{"formula": "orthorhombic AgBaCu4", "sg": "Cmmm", "xc": "r2SCAN", "mass density [g/cc]": 7.76, "energy relative to competing phases [meV/atom]": 91, "atomisation energy per atom [eV/atom]": 3.41, "total density of states (TDOS) at EF [per eV per atom]": 0.40}
{"formula": "Ba3NiScGeO4", "sg": "P4/nmm", "case": "(001) surface, no spin", "xc": "r2SCAN+rVV10", "surface formation energy [J m⁻²]": 0.6}